Computed values

monoclinic HfO2, interstitial Ti, N↑ − N↓ equivalent to 1 μB at q = +1 and 0 μB at q = 0; HSE (remark: the spin is unsure); transition level above valence band (+1/0) 4.96 eV; transition level below conduction band (+1/0) 0.76 eV
β-Si3N4, interstitial H neighboring substitutional C on the N site, minimum-energy configuration at every charge state; r²SCAN (remark: the pair may not be bound; its two charges lie on unlike sites or axes; one charge would lose its carrier to a band; not checked against measurements); transition level above valence band (+2/0) -0.61 eV; pressure coefficient of the transition level's height above the valence band (+2/0) -1 meV/GPa; pressure coefficient of the transition level's depth below the conduction band (+2/0) 15 meV/GPa
gamma-InSe [R3m], interstitial Al; r2SCAN+rVV10 with HSE06 band edges + a hydrogenic model with r2SCAN's band mass (remark: a lower state may be missing; the guest may have taken a host atom's site); transition level above valence band (+1/0) 1.14 eV; transition level below conduction band (+1/0) 0.02 eV
2H-WS2, substitutional Ir on the W site; G₀W₀@r2SCAN + r2SCAN+rVV10 relaxation energies (remark: spin-orbit coupling matters here, and is left out; less sure for a partly filled d or f shell; not converged with the cell's size; not checked against measurements); transition level above valence band (+1/0) 0.30 eV; transition level above valence band (0/-1) 0.83 eV
2H-MoS2, interstitial Fe; r2SCAN+rVV10 with HSE06 band edges (remark: a lower state may be missing; less sure for a partly filled d or f shell; a charge may not be stable); transition level above valence band (+2/+1) 0.12 eV; transition level below conduction band (+2/+1) 1.36 eV; transition level above valence band (0/-1) 1.29 eV; transition level below conduction band (0/-1) 0.19 eV; transition level above valence band (-1/-2) 1.38 eV; transition level below conduction band (-1/-2) 0.09 eV
Co_i (intralayer) in free-standing monolayer 2H-MoTe2; r2SCAN+rVV10 (remark: such values missed their lab check); transition level above valence band (+2/+1) -0.58 eV; transition level below conduction band (+2/+1) 1.76 eV; transition level relative to the vacuum level (+2/+1) -5.66 eV; transition level above valence band (+1/0) 0.15 eV; transition level below conduction band (+1/0) 1.03 eV; transition level relative to the vacuum level (+1/0) -4.93 eV
ZrO2 [Pca21], B on Zr's site; DD-RSH-CAM (remark: the carriers may be the host's own; a charge may not be stable; this method missed its lab check); transition level above valence band (+3/+2) 1.27 eV; transition level below conduction band (+3/+2) 5.20 eV
β-Ga2O3 [C2/m], Ag on Ga's site, on the Ga site with 6 O neighbours at a mean 2.00 Å, net spin 1 μB at charge -1 and 0 μB at charge -2; HISS (remark: this method missed its lab check); transition level above valence band (-1/-2) 4.03 eV; transition level below conduction band (-1/-2) 1.36 eV
α-Al2O3 [R-3c], substitutional P on the O site, minimum-energy configuration at every charge state; DD-r2SCAN (remark: not checked against measurements); transition level above valence band (0/-1) 5.63 eV; pressure coefficient of the transition level's height above the valence band (0/-1) 18 meV/GPa; pressure coefficient of the transition level's depth below the conduction band (0/-1) 33 meV/GPa
diamond cubic Si, Si self-interstitial neighboring a substitutional B dopant, minimum-energy configuration at every charge state; HSE; transition level above valence band (+1/-1) 0.88 eV; pressure coefficient of the transition level's height above the valence band (+1/-1) 13 meV/GPa; pressure coefficient of the transition level's depth below the conduction band (+1/-1) -31 meV/GPa
4H-SiC [P63mc], Be on C's site, on the quasi-cubic site of C, net spin 0 μB at charge +2 and 1 μB at charge +1, in a metastable form at charge +1; HISS (remark: it has rearranged away from the named sites; one charge is never the lowest (negative U); this method missed its lab check); transition level above valence band (+2/+1) 1.76 eV; transition level below conduction band (+2/+1) 1.92 eV
C_Te point defect in suspended monolayer 2H-WTe2; rev-vdW-DF2 (remark: such values missed their lab check); transition level above valence band (0/-1) 0.87 eV; transition level below conduction band (0/-1) 0.23 eV; transition level relative to the vacuum level (0/-1) -4.03 eV; transition level above valence band (-1/-2) 1.54 eV; transition level below conduction band (-1/-2) -0.44 eV; transition level relative to the vacuum level (-1/-2) -3.36 eV
cubic Y2O3 [Ia-3], interstitial Zn; G₀W₀@r2SCAN + r2SCAN relaxation energies (remark: a lower state may be missing; the host's gap may be too narrow; not converged with the cell's size; not checked against measurements); transition level above valence band (+2/0) 4.54 eV
InSb-I, substitutional Si on the Sb site; DD-RSH-CAM + a hydrogenic model with r2SCAN's band mass (remark: an unsure finite-size correction; spin-orbit coupling matters here, and is left out; this method missed its lab check); transition level above valence band (0/-1) 0.02 eV; transition level below conduction band (0/-1) 0.42 eV
diamond-cubic Ge, substitutional Mn dopant, N↑ − N↓ equivalent to 3 μB at q = 0 and 4 μB at q = -1; HSE (remark: may be a broken-symmetry spin state); transition level above valence band (0/-1) 0.19 eV; transition level below conduction band (0/-1) 0.60 eV [experimental value: Ge (Fd-3m): defect level above the valence band 0.16 eV (for Mn, deep acceptor), defect level below the conduction band 0.37 eV (for Mn, acceptor, Hall and photoconductivity)]
Al3YN4 [Cm], substitutional W on the Al site, ordered alloy, Wyckoff position 2a, coordinated by 4 N at an average distance of 1.96 Å; HSE (remark: spin-orbit coupling matters here, and is left out; less sure for a partly filled d or f shell; a charge may not be stable; the host's gap may be too narrow); transition level above valence band (+2/+1) 2.62 eV; transition level below conduction band (+2/+1) 1.12 eV
an adatom of Sb on free-standing monolayer h-BN; r2SCAN+rVV10 (remark: such values missed their lab check); transition level above valence band (+1/0) 0.12 eV; transition level relative to the vacuum level (+1/0) -5.92 eV; transition level above valence band (0/-1) 4.19 eV; transition level relative to the vacuum level (0/-1) -1.85 eV
2H-WSe2 [P63/mmc], Mg on W's site; r2SCAN+rVV10 with HSE06 band edges; transition level above valence band (0/-1) 0.38 eV; transition level below conduction band (0/-1) 1.12 eV; transition level above valence band (-1/-2) 1.07 eV; transition level below conduction band (-1/-2) 0.43 eV
cubic SrTiO3 [Pm-3m], interstitial Co; HSE (remark: a lower state may be missing; less sure for a partly filled d or f shell; an unsure finite-size correction; the carriers may be the host's own; a charge may not be stable; the host's gap is unsure; this method missed its lab check); transition level above valence band (+5/+3) 0.53 eV; transition level below conduction band (+5/+3) 2.80 eV
Cl-site C in free-standing BiOCl single layer; dielectric-dependent range-separated hybrid r2SCAN (remark: the same atoms are lower as another defect; such values missed their lab check); transition level above valence band (+2/-2) 3.42 eV; transition level below conduction band (+2/-2) 1.51 eV; transition level relative to the vacuum level (+2/-2) -5.38 eV
extra indium atom in fluorosilicate glass (SiOF) with F content of 7%, averaged over cells with only the lowest-energy site of each counted; PBEsol on r2SCAN geometries (remark: not checked against measurements; the glass is a bond-switching model); transition level above valence band (+1/0) 4.92 eV
wurtzite BeO, substitutional Zn on the Be site; DD-RSH-CAM (remark: not converged with the cell's size; the host's gap may be too wide); transition level above valence band (+1/0) 1.21 eV; transition level below conduction band (+1/0) 10.46 eV
wurtzite AlN, substitutional Cd on the Al site, N↑ − N↓ equivalent to 2 μB at q = +1 and 1 μB at q = 0; DD-r2SCAN; transition level above valence band (+1/0) 0.82 eV; transition level below conduction band (+1/0) 5.82 eV
wurtzite GaN [P6_3mc], substitutional Pd on the Ga site, N↑ − N↓ equivalent to 2 μB at q = -1 and 1 μB at q = -2; DD-r2SCAN; transition level above valence band (-1/-2) 3.26 eV; transition level below conduction band (-1/-2) 0.43 eV